Calculations on paraelectric SrBi₂Ta₂O₉ in I4/mmm with r²SCAN (remark: doubtful: the result may have an error that comes from the set-up or the analysis) yield an electron effective mass m* of 0.47 m0. Calculations on BaMoO₂S in P4/mmm with PBEsol yield a theoretical density of 6.210 g/cc, an average nearest-neighbour interatomic distance of 2.283 Å, a lattice constant a of 4.102 Å, a c lattice constant of 4.724 Å and a ⟨d⟩ from the Ba site to its 12 NNs of 3.053 Å. With PET-OMat-S (machine-learned potential), we obtain for AgCoPdSn in Pm a frequency of the lowest Γ-point optical mode (negative values denote imaginary frequencies) of 70.47 cm^-1. With PBEsol, we obtain for Na₄H₃F in Pm3̄m (uniaxial strain ∥ [110]: +1%) an energy relative to the unstrained structure of 0.192 meV per atom and a σ (uniaxial, tension positive) of 0.520 GPa. With PBEsol, we obtain for Ru₄Ir in Cm (uniaxial strain ∥ [010]: -3%) a maximum distance from Ir to its first-shell neighbors of 2.726 Å and a ⟨ε⊥⟩ of 0.718 %. Calculations on Sr₂MgIrO₆ in Fm3̄m with PBE yield a mean atomic volume of 13 Å^3/atom. With PET-OMAD-S (machine-learned potential), we obtain for Ta₂WC₃ in C2/m ((001) in-plane biaxial strain of -0.5%) an energy relative to the unstrained structure of 0.891 meV per atom and an avg. in-plane stress (+ = tension) of -2.614 GPa. Calculations on Na₂BaNCl in P4/mmm with PET-OMat-S (machine-learned potential) yield a frequency of the lowest Γ-point optical mode (negative values denote imaginary frequencies) of -28.05 cm^-1. With PBEsol, we obtain for FeCoO₂ in P4/mmm ((001) in-plane biaxial strain of -0.75%) (remark: not the ground state) a N(E) within ~0.2 eV of EF of 0.922 states/eV per atom, a mean Fermi velocity ⟨vF⟩ of 1.474 10⁵ m/s, a spin polarization near the Fermi level of -71.93 %, a largest single-site spin moment (m_max) of 3.692 μ_B, an energy relative to the unstrained structure of 1.011 meV per atom and an avg. in-plane stress (+ = tension) of -2.142 GPa. With PBEsol, we obtain for Ti₄Pt₃NiSi₈ in Pm a computed bandgap of 0.0 eV. With PET-OMat-S (machine-learned potential), we obtain for ordered ZnS₀.₅Te₀.₅ in P3m1 a mean atomic volume of 25 Å^3/atom. With revTPSS, we obtain for MnRu4 in R-3m a mean atomic volume of 13 Å^3/atom.